compound  symmetry  case  theory  remark  result
Ru  P63/mmc  solute Ag on the (0001) surface, unreconstructed, with the A step (close-packed, with a square microfacet), on the vicinal (01-19) surface with terraces 10.5 Å wide on average, between A and B steps in turn, one Ag per 8.1 Å of step, with Ag as an adatom on the terrace, in an hcp hollow  PBEsol  -  vertical distance above the unrelaxed terrace plane 2.15 Å; closest Ag-Ru contact 2.70 Å
rock-salt GaN doped with 66.7 at.% Sc (cation basis)  -  fully relaxed, single Sc32Ga16N48 SQS  r2SCAN+rVV10  -  effective CN of Ga 5.9; mean bond length at Ga sites 2.173 Å; effective CN of Sc 6.0; mean bond length at Sc sites 2.216 Å; effective CN of N 5.9; mean bond length at N sites 2.201 Å
calcium and titanium co-doped AlN, hexagonal BN-like polymorph with planarity enforced, 8.33% and 8.33% of cation sites respectively  -  fully relaxed, single Al40Ca4Ti4N48 SQS  r2SCAN  not checked against measurements  a-axis lattice parameter 3.366 Å; c lattice parameter 4.233 Å
a-InGaZnO4 cooled at a rate of 3 × 10¹² K/s  -  In atom (bonded to 5 O; to 6 O without the defect; 2.32 Å from the defect) at an O vacancy holding one H (charge +1; as H on metal; the missing O was bonded to 3 In; nearest metals In at 1.9 Å, In at 2.2 Å, In at 2.3 Å, Ga at 2.9 Å and Ga at 3.5 Å)  r2SCAN  not checked against measurements; a learned potential made the glass; without the cell's charged background, about 0.2 eV higher per unit of positive charge; with the core hole its sign may differ  In 1s XPS binding energy shift (initial-state approximation) referenced to the mean of all In sites in the defect-free film 0.15 eV; initial-state In 1s core-level shift (CLS) from the same atom's binding energy in the pristine structure 0.59 eV
F adatom defect in free-standing monolayer GaS  -  -  HSE06  the same atoms are lower as another defect; such sites, shapes and spins missed their lab check  Bader charge on F (q = 0) -0.74 e; total spin magnetisation (q = -1) 0.0 μB; nearest-neighbor F–Ga distance in charge state -1 1.77 Å; F atom height h relative to the outer atomic plane of the sheet at charge -1 2.24 Å; Bader charge on F (q = -1) -0.76 e
the gas-phase dissociation 1,3,5-C6H3F3⁻ → C6H3F2 (SMILES Fc1c[c]cc(F)c1) + F⁻  -  parent molecule: 1,3,5-trifluorobenzene  ωB97M-V//ωB97X-D3(BJ)  not checked against measurements; the ion is at best metastable  energy change on dissociation at 0 K 1.57 eV
H⁻ + MoO2H⁺ (rearranged) ion-pair channel of gas-phase MoO2H2 under electron impact  -  -  r2SCAN-D4//ωB97X-D3(BJ)  not checked against measurements  thermochemical threshold at 0 K 10.62 eV
SiO2 glass with six Si atoms per OH group (represented by Si36O75H6)  -  reaction Si-OH + HCl → Si-Cl + H2O of one molecule with one Si-OH bond, avg. over 3 typical bond sites  rev-vdW-DF2 on r2SCAN+rVV10 geometries  barely checked against measurements; the glass is a bond-switching model; probably about 0.2 eV too low, to judge by coupled cluster on molecules  ΔE‡ (relative to the separated gas molecule and glass) 0.94 eV; activation energy relative to the molecule's lowest-energy state next to the bond 1.24 eV
OH-terminated amorphous HfO2 (6.7 OH nm⁻²)  -  reaction C4H9S* → C4H8 + S* + H* at a full inhibitor layer of butanethiol (bound by BuSH + OH* → C4H9S* + H2O; 3.3 per nm²), slab cell with a surface area of 1.19 nm²  optB88-vdW//r2SCAN+rVV10  r2SCAN+rVV10 missed its lab check on layers' densities and losses; one patch of a glass that a learned potential made  kinetic barrier 2.03 eV; energy change of reaction, with the products still adsorbed 1.06 eV; reaction energy with products at infinite separation 1.97 eV; energy required to desorb the gaseous product 0.91 eV
clean Si(001)-2×1  -  band of the scissor of SiH2 bonded to C and Ge (one mode per cell) at the reacting site after the step SiH3CH3(g) → SiH2CH3* + H* (at the two atoms of one dimer (bare Si and bare Ge)), 2.4 nm² cell  r2SCAN+rVV10  the product may have lower forms  harmonic wavenumber 936 1/cm; harmonic band position after H → D exchange 690 1/cm
Cl-substituted bixbyite Y2O3(111) (initially bare, 3.1 O nm⁻² replaced, 2 Cl for each)  -  A = 1.94 nm² per surface cell  r2SCAN+rVV10  a rebuilt layer, which a real surface needn't reach  avg. Bader partial charge, added Cl on 3 Y -0.77 e; r(Cl-Y), average bond length for added Cl atoms bonded to 3 Y 2.801 Å
a 5-atom Re cluster on monolayer WSe2  -  lowest form found, unreacted with the surface  PBEsol  the same calculation in r2SCAN+rVV10 missed its lab check; rests on an intact structure that is metastable against reacting with the surface  energy per atom to break the cluster up completely into isolated adatoms on the surface 3.55 eV; E_detach (one atom to an isolated adatom) 5.07 eV; reaction energy for dissociation into adsorbed fragments of 3 and 2 atoms 5.89 eV